First-principles data

At the MS1 level, the Nb-Rh-Co-Ni compound NbRhCo2Ni2 in Imm2, orthorhombic shows a D(E) averaged from about 0.4 eV below to about 0.4 eV above E_F of 0.784 states/eV per atom, a spin polarisation of the electronic states near the Fermi level of -35.02 % and a largest local magnetic moment (spin contribution) of 1.726 Bohr magnetons.